Task: estimate the HSE result for Mg at an interstitial site (Mg_{i}) in triclinic ordered GeSe0.75S0.25 (No. 2) (alloy with ordered site occupancies).
Answer: shortest Mg–S bond length, q = +2 2.39 Å